| crystal | space group | system | functional | energy difference ΔE with respect to the unstrained lattice [meV/atom] | mean biaxial stress (tension positive) [GPa] |
|---|---|---|---|---|---|
| tetragonal ScPO4 | No. 82 | +2.4% biaxial strain in the (001) plane, other dimensions held | PET-OMAD-S (machine-learned potential) | 13.72 | 4.066 |